Computed values

With DFT (PBEsol), we obtain for Y2ScAu2 (P4/mbm) a density of states within about 0.2 eV of the Fermi level of 1.399 states/eV per atom, an elastic constant C11 of 92.99 GPa, an elastic constant C12 of 98.42 GPa, an elastic constant C13 of 72.67 GPa, an elastic constant C33 of 104.0 GPa and an elastic constant C44 of 28.91 GPa.
Calculations on KMg2Cd2As3 (11-20) (R-3m) (film thickness 4.4 Å) with DFT (PBEsol) yield a computed smallest direct gap of 1.292 eV.
Calculations on Rb2ZrBr6 (Fm-3m) with DFT (PBEsol) yield an energy of formation of -1.78 eV per atom.
With SCAN, we obtain for MgLaCd (Cmcm) (remark: doubtful: it includes the strain energy of another functional's geometry) an energy of mixing from MgLa2 and MgCd2 in the I4/mmm structure of -223.2 meV/atom.
With DFT (PBEsol), we obtain for Cd(Pd) in MnFe5Pd2 (Cmmm) (1 in every 8 substituted) a density of states within about 0.4 eV of the Fermi level of 0.945 states/eV per atom, a spin polarisation near the Fermi level of -35.85 %, a net spin moment of the cell of 69.54 μB and a largest spin moment on one atom of 3.381 μB.
Calculations on Ir(Ga) in V2GaC MAX phase (Ir doping level: 12.5%) with DFT (PBEsol) yield a density of states within about 0.4 eV of the Fermi level of 0.551 states/eV per atom.
With DFT (PBEsol), we obtain for LaMnSi (100) (P4/nmm) (film thickness 8.0 Å) a net moment of 0.34 μB per atom.
With MACE-MPA-0 (machine-learned potential), we obtain for Fe6Co (I4/mmm) an elastic constant C44 of 137.0 GPa, a Poisson's ratio (Hill average) of 0.294, a longitudinal speed of sound in a polycrystal of 6.702 km/s, a transverse speed of sound in a polycrystal of 3.623 km/s and an elastic Debye temperature of 528.6 K.
With DFT (r2SCAN), we obtain for Mg2Y2Cu (100) (Ibam) (film thickness 6.4 Å) a surface energy of 1.17 J/m².
Calculations on a nanosheet of Hf3Zr2S4Se6 (Cm) (layer count 1) with r²SCAN+D3(BJ)+SOC yield an electron affinity of 5.09 eV.
Calculations on the (110) surface of HfNiGe (F-43m) (8.2 Å film) with DFT (PBEsol) yield an ionization potential of 4.10 eV.
Calculations on the (11-20) surface of CdS (R3m) (8.2 Å film) with hybrid DFT (HSE06) yield an ionization potential of 6.70 eV. When CdS (P63mc) is measured, the ionisation energy is 7.21 eV.
Calculations on Mn(V) in V2PdAuS4 (P-3m1) (1 in every 8 substituted) with hybrid DFT (HSE06) yield a substitution energy of 3.61 eV.
With DFT (PBEsol), we obtain for Ni3InAl2 (101) (P4/mmm) (film thickness 11.1 Å) a work function of 4.29 eV.
Calculations on F substituting for O (site 1 of 6) in TaNbO5 (C2) (1 in 30) with DFT (r2SCAN) yield a net spin moment of the cell of 1 μB and a largest spin moment on one atom of 0.320 μB.
With DFT (PBEsol), we obtain for neutral V(Ba) (site 2 of 2) in Ba3ScPb2O9 (P-3m1) (30-atom supercell, referenced to the pure elements) a defect formation energy of 9.38 eV.
Calculations on Nb2IrRh (P4/mmm) with DFT (r2SCAN) yield a density of states within about 0.4 eV of the Fermi level of 0.796 states/eV per atom.
With HSE03, we obtain for SrRuIrGa2 (100) (I-4m2) (film thickness 6.4 Å) (remark: doubtful: it includes the strain energy of another functional's geometry) a surface energy of 1.53 J/m².
With MACE-MPA-0 (machine-learned potential), we obtain for Sc(Ni) in L12 Ni3Ge (Pm-3m) (1 in every 24 substituted) a substitution energy of -0.23 eV.
Calculations on Fe5Pt4 (I4/mmm) with MS-B86bl yield a net moment of 1.80 μB per atom.
Calculations on the (100) surface of RuFeIr3 (C2/m) (9.7 Å film) with DFT (PBEsol) yield a surface energy of 3.17 J/m².
Calculations on a nanosheet of ScInS3 (P21/m) (layer count 1) with vdW-DF2 yield an ionization potential of 6.75 eV.
With HSE06+D3, we obtain for Hf2PtSe3Te3 (Cm) a mean spacing of the layers of 6.434 Å.
Calculations on Co4In3Sn4Pb (Amm2) with DFT (PBEsol) yield a density of states within about 0.4 eV of the Fermi level of 0.776 states/eV per atom, a highest zone-centre vibration of the computed cell of 221.4 cm⁻¹ and an energy of mixing from CoInSn and CoSnPb in the P4/mbm structure of 0.098 meV/atom.
With PET-OMat-S (machine-learned potential), we obtain for MgCd2HgTe4 (11-20) (R3m) (film thickness 6.9 Å) a surface energy of 0.21 J/m².
Calculations on Cu2ZnSiO4 (010) (C2/m) (film thickness 4.2 Å) with DFT (PBEsol) yield a surface energy of 1.07 J/m².
With optB88-vdW, we obtain for Si substituting for C (5-fold site) in Mg2C3 (C2/m) (1 in 36) a computed widest gap near the Fermi level of 1.278 eV and a computed gap between filled and empty levels of 1.278 eV.
With DFT (PBEsol), we obtain for the (11-20) surface of HfZrCTe (P-3m1) (8.7 Å film) a surface energy of 1.84 J/m².
With r²SCAN+D3(BJ), we obtain for a sheet of In2SeS (Imm2) (2 layers) (remark: doubtful) a hole mass (harmonic mean over directions) of 4.267 m_e.
Calculations on HfPdCuGa (110) (F-43m) (film thickness 4.4 Å) with r²SCAN+SOC yield a density of states within about 0.2 eV of the Fermi level of 0.588 states/eV per atom.
Calculations on TaW5Mo (Fmm2) with MACE-MPA-0 (machine-learned potential) yield a volume of 16.3 Å³ per atom.
With DFT (PBEsol), we obtain for Sm2O3 (0001) (P-3m1) (film thickness 11.5 Å) a mean distance to the nearest neighbour of 2.315 Å, a distance between the film's outermost nuclei of 9.804 Å and a shortest distance between two atoms of 2.250 Å.